First-principles data

Crystal  Symmetry  System  Theory  Result
tetragonal B2NP(100) surface  P-4m2  film thickness 7.2 Å  PBEsol+D3(BJ)  electron affinity 4.71 eV
monoclinic Sc2AlIn3Te8  C2/m  -  DFT-PBEsol  cell volume per atom 31.6 Å³ per atom
tetragonal RbNa2SbO4(100) surface  I-42m  film thickness 5.9 Å  DFT-PBEsol  electron affinity 3.25 eV
rhombohedral MnFe2Ni2(0001) surface  R-3m  film thickness 4.0 Å  PBEsol+SOC  magnetic moment per atom 2.34 μ_B/atom
monoclinic TaMo2S6  Cm  -  OFR2  density of states within about 0.4 eV of the Fermi energy 0.301 states/eV per atom
trigonal SrBeAsH  P3m1  -  DFT (r2SCAN)  cell volume per atom 16.3 Å³ per atom
ilmenite-type magnesium metasilicate  -  Si-site W (W_Si), substituted fraction x = 1/8  DFT-PBEsol  total magnetic moment per cell 2 μB
monoclinic Au2In2SnBi  Cm  -  hybrid DFT (HSE06)  density of states within about 0.4 eV of the Fermi energy 0.371 states/eV per atom; enthalpy of mixing ΔH_mix from the R-3m end members AuInBi and AuInSn 5.666 meV per atom